- RbKAl2Br8 in Cmmm: r²SCAN+rVV10 hole effective mass (harmonic mean over directions) 2.444 m_e
- BeCd3S2Se2 in P3m1, trigonal, under biaxial strain of +1% in the (11-20) plane: DFT-PBEsol hole effective mass (harmonic mean over directions) 0.329 m_e, energy difference ΔE with respect to the unstrained lattice 1.228 meV atom⁻¹, mean biaxial stress (tension positive) 0.945 GPa
- AgAuS in Cmcm, orthorhombic: DFT-PBEsol hole effective mass (harmonic mean over directions) 0.120 m_e, Hill shear modulus 13.19 GPa, modulus of elasticity (Hill average) 35.60 GPa, Poisson's ratio (Hill) 0.349, longitudinal sound velocity vl (polycrystalline) 2.465 km s⁻¹
- Li5F3Cl2 in R-3m, at 3 GPa: DFT-PBEsol hole effective mass (harmonic mean over directions) 0.810 m_e
- In4Se3S in P3m1, trigonal: PBE+D3 hole effective mass (harmonic mean over directions) 0.141 m_e
- MnAl2Te4 in I-42m, tetragonal: DFT-PBE hole effective mass (harmonic mean over directions) 0.705 m_e, maximum local spin moment 4.056 Bohr magnetons
- LaCo3B4O12 in R32, rhombohedral, under biaxial strain of +2% in the (0001) plane: DFT-PBEsol hole effective mass (harmonic mean over directions) 2.130 m_e, energy difference ΔE with respect to the unstrained lattice 9.186 meV atom⁻¹, mean biaxial stress (tension positive) 8.190 GPa
- MgBiSbSe4 in C2/m, monoclinic, +2% strain applied along the [100] axis: DFT-PBE (remark: doubtful: the differences between the cells may be largely numerical noise or rounding) hole effective mass (harmonic mean over directions) 0.963 m_e